Simulation summary

MnFe2Ni [C2/m] by DFT (PBEsol) (remark: doubtful) -> net magnetic moment μ 0.50 μB per atom
Cs3Mn8O17 [C2/m] by r2SCAN meta-GGA -> net magnetic moment μ 0.89 μB per atom
VSnS2Se2 [P3m1] by r2SCAN+rVV10 -> net magnetic moment μ 0.17 μB per atom
Sr2NiOsO6 [P4/mmm] by DFT (PBE) -> net magnetic moment μ 0.35 μB per atom
antifluorite K2OsBr6 by WC -> net magnetic moment μ 0.22 μB per atom
V2TiMoO8 [Cmmm] by DFT (PBE) -> net magnetic moment μ 0.32 μB per atom
D022 Mn3Ga [I4/mmm] by DFT-LDA -> net magnetic moment μ 0.23 μB per atom [experiment: saturation moment per atom 0.25 μB (tetragonal D0_22, approximate value)]
MnFeF4 [Cmmm] by DFT (PBEsol) -> net magnetic moment μ 0.17 μB per atom
WVSe4 [P-6m2] by vdW-DF-cx -> net magnetic moment μ 0.14 μB per atom
Fe2OF3 [Cmcm], +1% biaxial strain in the (001) plane by SCAN (remark: not the ground state) -> net magnetic moment μ 1.50 μB per atom
brezinaite (Cr3S4) [C2/m] by DFT (PBEsol) (remark: not the ground state) -> net magnetic moment μ 1.35 μB per atom
CoZn3 [P42/mnm] by WC -> net magnetic moment μ 0.00 μB per atom
MnFePtNi9 [P4mm], -2.4% biaxial strain in the (110) plane, other dimensions held by DFT (PBE) -> net magnetic moment μ 0.95 μB per atom
B1 TbAs, -0.5% [110] uniaxial strain by r2SCAN meta-GGA (remark: doubtful: the cell isn't fully relaxed) -> net magnetic moment μ 3.00 μB per atom
Fe2CO [R-3m] by DFT (PBE) -> net magnetic moment μ 0.98 μB per atom
Ru2Co3Au3 [P4mm] by MS2 -> net magnetic moment μ 1.07 μB per atom